* bare A face of GaAs(111) reconstructed with 2×2 periodicity, neutral Sb atom on As's site, 1.66 nm² surface cell: r²SCAN+rVV10 Bader charge of the Sb atom (in the second atomic layer (a fourfold site)) -0.48 e, Bader charge of the Sb atom (in the second atomic layer (a threefold site)) -0.18 e, net Bader charge on the Sb atom, fourth atomic layer -0.44 e, net Bader charge on the Sb atom in the sixth atomic layer -0.41 e